reaction Ni(CH2CHCH2)(Cp)* → Ni(Cp)* + CH2CHCH2* on Al/Ni-terminated NiAl(110) precovered with 2.1 CH2CHCH2 per nm², supercell area of 0.94 nm²
functional: rev-vdW-DF2
remark: DFT didn't follow the whole path
Ni-C bond length in the transition state (breaking bond): 1.99 Å
imaginary frequency of the transition state (magnitude, rigid slab): 107 cm^-1
net Bader charge of the adsorbate at the transition state: -0.17 e
ZPE correction to the forward barrier: -0.07 eV

reaction Ni(cyclo[CCHCHCHCH])(NO)* → Ni(NO)* + cyclo[CCHCHCHCH]* on Ni-terminated δ-Ni2Si(100) (axes b < a < c)
functional: rev-vdW-DF2
Ni-C bond length in the transition state (breaking bond): 2.66 Å
imaginary frequency of the transition state (magnitude, rigid slab): 111 cm^-1
net Bader charge of the adsorbate at the transition state: -0.84 e
ZPE correction to the forward barrier: -0.03 eV

reaction Ni(CH2CHCH)(Cp)* → Ni(Cp)* + CH2CHCH* on Ni(111)
functional: rev-vdW-DF2
Ni-C bond length in the transition state (breaking bond): 2.56 Å
imaginary frequency of the transition state (magnitude, rigid slab): 35 cm^-1
net Bader charge of the adsorbate at the transition state: -0.42 e
ZPE correction to the forward barrier: -0.02 eV

ring ligand loss from adsorbed Ni(cyclo[CCHCHCHCH])(CH$_2$CHCH$_2$) to give Ni(CH$_2$CHCH$_2$)* and cyclo[CCHCHCHCH]* on the Si termination of NiSi$_2$(111)
functional: rev-vdW-DF2
remark: the barrier may be far too high, as the path may not begin at the reactant's lowest pose
Ni-C bond length in the transition state (breaking bond): 2.42 Å
imaginary frequency of the transition state (magnitude, rigid slab): 105 cm^-1
net Bader charge of the adsorbate at the transition state: -1.75 e
ZPE correction to the forward barrier: -0.04 eV